First-principles data

DD-PBE0 on HSE06 geometries predicts that Na on Al's site in α-Al2O3 (R-3c) (charge +1, spin 3/2, about C3 symmetry, nucleus: Na with 6 O at 2.12 to 2.23 Å, part of the defect, 2.12 Å from the atom with the most spin) (remark: the ground state is unsure) has a sodium-23 electric quadrupole coupling constant eQV_zz/h of 1.10 MHz and a Voronoi spin population of the atom of 0.043 electrons.